First-principles data

- reaction Mo((CH3)3CN)2(N(CH3)2)2* → Mo((CH3)3CN)(N(CH3)2)2* + (CH3)3CN* on Mo(110) precovered with 4.6 NH per nm², 1.75 nm² of surface per periodic cell: harmonic transition-state theory on RPBE//rev-vdW-DF2 (remark: may be too fast, as any rise to the separated fragments isn't counted; the reactant is unbound in this method, so this means little) log10(k_f/s⁻¹) at 200 °C 8.5, log10(k_f/s⁻¹) at 300 °C 9.4, log10(k_f/s⁻¹) at 400 °C 10.1